We ran r²SCAN on F₄HgPd [I4/mcm] and found that its E_form is -1.5 eV atom⁻¹.

We ran r2SCAN+U on Cl₅FeKRb [Pmmm] and found that its net spin moment is 0.0 μB per atom.

We ran PBE on CeInRh₂ [Fm3̄m] and found that its crystal density is 9.95 g/cm^3, its E_coh is 5.15 eV atom⁻¹ and its total DOS at the Fermi energy is 1.83 per eV per atom.

When Pt5Ga2Si [Pbam] is calculated with PBE, the E_form is -0.6 eV atom⁻¹.

When beta-RuP4 [P-1] is calculated with r²SCAN, the crystal density is 4.79 g/cm^3, the energy relative to the most stable decomposition products is -45 meV atom⁻¹ and the E_coh is 4.50 eV atom⁻¹. When RuP4 (P-1) is measured, the density is 4.84 g/cm³ (h (triclinic), 298 K, X-ray density).

When CaEu2H6 [I4/mmm] is calculated with r2SCAN+U, with Eu²⁺ and U = 5 eV, the lowest-lying empty 4f level position calculated with r2SCAN + Hubbard U is 9.0 eV and the position of the highest occupied 4f level (r2SCAN+U) is -1.0 eV.

When I₆Li₃Lu [C2] is calculated with r2SCAN+rVV10, the atomic volume is 32 Å^3/atom.

We ran DD-r2SCANH with spin-orbit coupling on ClHeO₄Rb [F4̄3m] and found that its calculated E_gap is 11.6 eV.

When RbTeTl [P2₁3] is calculated with r2SCAN+rVV10, the E_form is -0.7 eV atom⁻¹.

We ran r2SCAN+U on Ba₃NiO₄ [P4/mbm] and found that its net spin moment is 0.0 μB per atom.

We ran r²SCAN on CuNi₄Si₂Zn [P4/mmm] and found that its atomic volume is 11 Å^3/atom.

When half-Heusler HfPdSn [F4̄3m] is calculated with r2SCAN with spin-orbit coupling, the overall proportion of CBM spin polarization along one axis from r2SCAN is 33 % and the r2SCAN VBM valley splitting is 0.000 meV.